Q: What does r²SCAN give for the (011) surface of Rh3IrGe4 (Pm) (ending in 2 Ge over RhIr)?
A: The work function φ is 4.6 eV.

Task: estimate the r²SCAN result for the (100) surface of WMo3 (C2/m) (ending in WMo3 over WMo3).
Answer: work function φ 4.6 eV